Calculated properties

Mn₂Ru₄SbAs (P4/mmm) | TM (remark: doubtful: it includes the strain energy of another functional's geometry) | mixing energy relative to MnRu₂Sb and MnRu₂As in the Fm-3m structure: 7.778 meV atom⁻¹